[r2SCAN] orthorhombic W2RhIr2B5 (Imm2): Re ε_r at 633 nm wavelength = 2.8, absorptive part ε_2 of the complex permittivity for 633 nm light = 22
[r2SCAN] Ca2TiPd3As4 (P-4m2): Curie–Weiss temperature = 37 K
[r2SCAN] trigonal V6CrFe2 (P-3m1): μ_Cr = -1.12 Bohr magnetons, μ_Fe = 2.28 Bohr magnetons
[r²SCAN+rVV10 shifted to the HSE06 gap] PdBr3 (C2/c): long-wavelength refractive index = 3.75, optical dielectric constant = 14.0, refractive index at a wavelength of 589 nm = 3.24, Δn(λ → ∞) = 1.045, birefringence at a wavelength of 589 nm = 0.850, threshold energy for direct absorption of 1 per micrometer = 1.34 eV
[r²SCAN+U] monoclinic PbCuAs2O7 (P2_1/c): atomic volume = 14 Å3/atom
[r2SCAN] orthorhombic Pd2RhGe (Fmmm): formation energy from the elements = -0.3 eV atom⁻¹
[r2SCAN] orthorhombic SrLaGaGe (Amm2): absorptive part ε_2 of the interband dielectric function averaged from 800 to 2500 nm = 19
[HSE06] C6H6LiNO4 (P21/c): calculated energy gap = 3.8 eV
[r2SCAN] rhombohedral Sc4MgRh2Pd (R-3m) (remark: metallic, and in good metals electrons carry most of the heat): Pugh's ratio B/G = 2.86, speed of longitudinal sound waves = 5.21 km s⁻¹, shear wave velocity = 2.54 km s⁻¹, average sound velocity = 2.86 km s⁻¹, T_Debye = 324 K, κ_L,min = 0.83 W/m·K
[r2SCAN] tetragonal Hf2ZrRh3 (P4/mmm): bare Drude plasma energy = 4.55 eV, lowest principal unscreened plasma frequency = 3.31 eV, energy of the lowest plasmon mode = 12.08 eV, −ε′/ε″ (633 nm) = 0.15, fraction of incident sunlight absorbed by an opaque specimen = 41 %, T_lum (film thickness 10 nm) = 33 %
[r²SCAN+rVV10] trigonal CsHgPaBr6 (P-31c): d_NN(Pa–Br) = 2.71 Å, d_NN(Hg–Br) = 3.60 Å, d_NN(Cs–Br) = 4.00 Å
[r²SCAN+rVV10] tetragonal RbBaAg2Te4 (I4mm): 5s-projected electron count per Te site in the occupied bands = 1.9, centroid of the occupied Te 5s PDOS (E_F = 0) = -10.90 eV, 5p-projected electron count per Te site in the occupied bands = 4.7, centroid of the occupied Te 5p PDOS (E_F = 0) = -2.39 eV
[r2SCAN] FeIr5 (P-62m): calculated E_gap with SO coupling = 0.00 eV
[r2SCAN] monoclinic Mg2AlSn (P2_1/m): Re ε_r at 633 nm wavelength = 18, absorptive part ε_2 of the complex permittivity for 633 nm light = 44
[r²SCAN+U+rVV10] triclinic TlCrSn2Cl8 (P-1) (remark: Some of its fitted couplings may be false, so none of these values can be relied on): Curie–Weiss temperature = 1.6 K
[r2SCAN] monoclinic Pd5Ag2Bi2 (C2/m): reflectance at 450 nm = 55 %, reflectance at 550 nm = 59 %, reflectance at 633 nm = 60 %, reflectance at 650 nm = 61 %
[r²SCAN+U] orthorhombic Na2HgNiF7 (Imma): Ni spin moment magnitude (with SOC) = 0.91 Bohr magnetons
[r2SCAN] tetragonal Y2NbIr4Ge3 (P-4m2): λ_dip (reflectance) = 580 nm, reflectivity at the dip = 43 %
[r²SCAN+rVV10] rhombohedral LaSAt (R-3m): electron DOS mass m_de = 3.7 m0, 300 K effective density of conduction-band states N_C = 1.8e+20 per cm³, energy of the next conduction band above the lowest one = 0.66 eV, m_h* = 0.92 m0, density of states effective mass of holes = 0.95 m0, 300 K effective density of valence-band states N_V = 2.3e+19 per cm³
[r2SCAN] monoclinic La5Cu2 (C2/c): electric field gradient V_zz at Cu = 3.30 ×10²¹ V/m², Cu quadrupolar asymmetry parameter η_Q = 0.49, Cu quadrupolar coupling magnitude = 17.6 MHz, highest pure quadrupole resonance frequency of copper = 9.12 MHz
[r²SCAN+rVV10 shifted to the HSE06 gap] monoclinic CsICl6 (C2/c): long-wavelength refractive index = 2.23, optical dielectric constant = 4.95, refractive index at a wavelength of 589 nm = 2.44, Δn(λ → ∞) = 0.023, birefringence at a wavelength of 589 nm = 0.038, ν_d = 6.3
[r²SCAN+rVV10 shifted to the HSE06 gap] triclinic KHS4 (P-1): real part of the refractive index at 589 nm with the electric field 21° off the b axis = 1.83, refractive index at 589 nm at 39° to the c axis = 1.96, index of refraction at 589 nm along a principal axis tilted 50° from a = 2.50
[r²SCAN+rVV10] YBiOS2 (P4/nmm): electron mass m* in the basal (ab) plane = 0.13 m0, electron effective mass along c = 8.2 m0
[r²SCAN+rVV10] tetragonal Ag2CuSiTe4 (I-4): centroid of the occupied Te 5s PDOS (E_F = 0) = -11.35 eV, 5p-projected electron count per Te site in the occupied bands = 4.5, centroid of the occupied Te 5p PDOS (E_F = 0) = -2.83 eV
[r²SCAN+U] V2SiO5 (Fddd): electron DOS mass m_de = 19 m0, 300 K effective density of conduction-band states N_C = 2e+21 per cm³, separation between the lowest conduction band and the next one of the same spin = 0.00 eV, m_h* = 2.2 m0, density of states effective mass of holes = 2.1 m0, 300 K effective density of valence-band states N_V = 7.5e+19 per cm³
[r2SCAN] orthorhombic YCo5P2 (Immm): total magnetic moment per atom = 0.0 μB per atom
[r²SCAN+rVV10] monoclinic KPbSnCl5 (C2/c): 3p-projected electron count per K site in the occupied bands = 6.0, occupied K 3p band center relative to the valence band maximum = -12.34 eV, 6s-projected electron count per Pb site in the occupied bands = 2.0, occupied Pb 6s band center relative to the valence band maximum = -6.40 eV, 6p-projected electron count per Pb site in the occupied bands = 1.3, 5s-projected electron count per Sn site in the occupied bands = 1.9
[r2SCAN] hexagonal LaYMg6 (P-6m2): mean atoms-in-molecules (AIM) basin volume for La = 31.5 Å^3, mean atoms-in-molecules (AIM) basin volume for Y = 23.3 Å^3, mean atoms-in-molecules (AIM) basin volume for Mg = 25.9 Å^3
[r2SCAN] cubic HfFe4P12 (Im-3): CIELAB lightness = 73, CIELAB a* (+ red, − green) = 1, colour coordinate b* = -1, CIELAB chroma C* = 1
[r²SCAN+rVV10] monoclinic CsLiScBr5 (C2/c): E(VB) − E(VB−1) = 0.00 eV
[r2SCAN] monoclinic PdAg2Au6 (C2/m): formation energy from the elements = 0.0 eV atom⁻¹
[r2SCAN] LaMg4Ir2 (P42/mnm): free-carrier plasma frequency = 3.67 eV, v_F,rms = 5.76 ×10⁵ m/s, interconnect figure of merit ρλ = 22.8 ×10⁻¹⁶ Ω m², ħω_p,min = 3.40 eV, max. plasma freq. = 3.79 eV, best-axis ρλ = 21.3 ×10⁻¹⁶ Ω m²